Calculated properties

nitrided 4H-SiC(11$\bar{2}$0)/SiO$_{2}$ stack, O atom (bonded to 2 Si at 1.64 Å with an angle of 122°; 6.2 Å from the defect's centre; 3.8 Å into the amorphous SiO2 from the interface) at interstitial H (charge +1; 0.1 Å into the amorphous SiO2 from the interface) in a stack
functional: PBEsol ΔSCF on HSE06 geometries
remark: atoms' shifts narrowly missed their lab check; one small model of the interface
XPS binding-energy shift of O 1s from the same atom's defect-free value: 0.32 eV
initial-state component of the O 1s CLS vs. the same atom in the defect-free cell: 0.31 eV
final-state contribution to the O 1s core-level shift relative to the same atom without the defect: 0.01 eV

HZO (space group Pc), nitrogen substituting for oxygen next to nitrogen substituting for oxygen (N$_{O}$–N$_{O}$), polar orthorhombic phase, Hf and Zr in alternate (001) planes, charge +3, spin 1/2, on the O site with 2 Hf and 1 Zr at a mean 2.11 Å and the O site with 2 Hf and 2 Zr at a mean 2.19 Å, about C1 symmetry, nucleus: O with 1 Hf at 2.01 Å and 2 Zr at 2.05 to 2.13 Å, 2.89 Å from the atom with the most spin
functional: DD-PBE0 on HSE06 geometries
a$_{iso}$(¹⁷O): -6.30 MHz
axial component of the ¹⁷O hyperfine tensor, (A∥ − A$_{iso}$)/2: -2.49 MHz
atomic spin population (Voronoi partitioning): 0.014 electrons

Ge(111), with one H on each top Ge atom, after adsorbing 0.8 O per nm², 1.25 nm² cell
functional: r2SCAN+rVV10
number of broken back bonds per cell: 0

wurtzite gallium nitride (space group P6$_{3}$mc), iron substituting for gallium next to lithium substituting for gallium (Fe$_{Ga}$–Li$_{Ga}$), charge 0, spin 5/2, about C1 symmetry, nucleus: Ga with 4 N at 1.93 to 1.96 Å, 3.2 Å from the atom with the most spin
functional: PBEsol on HSE06 geometries
remark: the ground state is unsure; may be spin-contaminated; not a gapped ground state in this method
⁶⁹Ga quadrupolar coupling constant C$_{Q}$: 10.0 MHz
atomic spin population (Voronoi partitioning): 0.023 electrons

aqueous TaO(OH)$_{2}$-OTaO(OH)$_{2}$ + F⁻ reaction (Ta–O cleavage, Ta$_{2}$O$_{5}$ cluster model), 6 additional explicit water molecules, 1 M etchant, pathway in which the metal first binds the incoming group
functional: PBE0-D3(BJ)/SMD//B3LYP-D4
remark: this method missed its lab check; includes the metal's uptake of water; the metal may hold too few waters; forms with a further bridge, which can be much lower, were left out
ΔG of the product complex vs. separated reactants (25 °C): -76.3 kJ/mol

ZnSnO$_{3}$ in the amorphous state, reaction Zn-O + HCl → Zn-Cl + H-O of one molecule with one Zn-O bond, for one 2.01 Å bond chosen for a low-energy transition state, attacked Zn bonded to 4 O, leaving O bonded to 2 Sn and 1 Zn at 98° and 132° to that bond
functional: r2SCAN on r2SCAN+rVV10 geometries
remark: the same calculation in r2SCAN+rVV10 missed its lab check on reaction energies; a learned potential made the glass; other bonds change too; the search is unsure in glasses with a metal; the molecule falls apart with no barrier; includes a lasting rearrangement of the glass
product-state energy with the free molecule plus empty glass as the zero of energy (negative = more stable): 0.34 eV

sulfur replacing one titanium atom 4.5 Å below the silicon-terminated (021) face of C49-TiSi$_{2}$, a shortest, c intermediate, b longest axis, S relaxes off-site
functional: rev-vdW-DF2
remark: the real surface would probably be partly covered by its own adatoms; metastable, as a structure with a displaced host atom lies lower
S height above the topmost atoms of the clean surface: -3.27 Å
distance of S from the ideal lattice position: 1.22 Å
nearest-neighbor S–Si distance: 2.36 Å
nearest-neighbor S–Ti distance: 2.79 Å
partial charge on S from Bader analysis: -1.21 e
max. host atom displacement: 0.83 Å

bare amorphous Al$_{2}$O$_{3}$, recoil ejection of O from the surface, outermost surface O, 2-fold coordinated to Al, one run after a 11.21 eV kick straight out along the normal, lateral cell area 1.11 nm², 0 K
functional: r2SCAN molecular dynamics
remark: a learned potential made the glass
magnetization integrated over the atomic spheres of the O at 4.73 fs: 0.00 μB
magnetization integrated over the atomic spheres of the O at 10.04 fs: 0.00 μB
magnetization integrated over the atomic spheres of the O at 15.4 fs: 0.41 μB
magnetization integrated over the atomic spheres of the O at 23.35 fs: 1.14 μB
magnetization integrated over the atomic spheres of the O at 32.5 fs: 1.24 μB
magnetization integrated over the atomic spheres of the O at 44.69 fs: 1.32 μB